Computed values

Al2Pt2Ca [P4/nmm, no. 129] by r2SCAN meta-GGA → width of the hyperbolic frequency range 0.00 eV, avg. Im ε_inter for λ from 800 to 2500 nm 53
I2Cl [C2, no. 5] by r2SCAN+rVV10 → density-of-states mass of conduction electrons 1.4 m_e, effective DOS N_c (T = 300 K) 4.1e+19 cm⁻³, energy separation to the next conduction band 0.36 eV, m_h 1.9 m_e, valence-band density-of-states effective mass 7.2 m_e, 300 K effective density of valence-band states N_V 4.8e+20 cm⁻³